First-principles data

According to DFT-r2SCAN, an Os substitutional on Si in 4H-carborundum (at the h site of Si, total magnetic moment 0 μ_B for q = 0 and 1 μ_B for q = -1) (remark: such values missed their lab check) has an emission width at 0 K (hole capture at charge -1) of 0.36 eV.
According to DFT-r2SCAN, a Mo substitutional on Hf in monoclinic hafnium(IV) oxide [P2_1/c, #14] (total spin moment of 1 μB in the -3 charge state and 0 μB in the -4 charge state, with a metastable structure in the -3 charge state) (remark: one charge is never the lowest (negative U); one charge would lose its carrier to a band; the host also self-traps holes; such values missed their lab check) has an emission width at 0 K (hole capture at charge -4) of 0.46 eV.
According to DD-r2SCAN, a Se substitutional on O in alpha-quartz silicon(IV) oxide [P3_221, #154] (net spin moment: 1 μB for charge +1, 0 μB for charge 0) (remark: such values missed their lab check) has an emission width at 0 K (electron capture at charge +1) of 0.64 eV and an emission width at 0 K (hole capture at charge 0) of 0.64 eV.
At the HISS level, As on N's site in β-Si3N4 [P63/m] (on the N site with 3 Si neighbours at a mean 1.74 Å, net spin 1 μB at charge -3 and 0 μB at charge -4) (remark: it has rearranged away from the named sites; one charge is never the lowest (negative U); an unsure charge correction; such values missed their lab check) shows an emission width at 0 K (hole capture at charge -4) of 0.48 eV.
At the DD-r2SCAN level, an interstitial H atom adjacent to C on a lattice site in elemental silicon (Si) (net spin moment: 1 μB for charge 0, 0 μB for charge -1) (remark: such values missed their lab check) shows an emission width at 0 K (hole capture at charge -1) of 0.13 eV.
According to DD-r2SCAN, a N vacancy adjacent to a Ga vacancy in gallium mononitride (GaN) (net spin moment: 2 μB for charge +2, 1 μB for charge +1) (remark: such values missed their lab check) has an emission width at 0 K (electron capture at charge +2) of 0.39 eV and an emission width at 0 K (hole capture at charge +1) of 0.34 eV.